* LaOAt, sulfur on the oxygen site in a sheet, substitution level 1/8: r2SCAN EA 2.8 eV